| formula | symmetry | theory | result |
|---|---|---|---|
| MnZr$_{3}$O$_{8}$ | R$\bar{3}$m | rev-vdW-DF2 | max. atomic spin moment m$_{s}$ 2.841 μB; median optical transition energy E$_{med}$ 5.695 eV |
| Ba$_{5}$Bi$_{2}$OSe | P4/mmm | SG4 | average volume per atom 37 A^3/atom |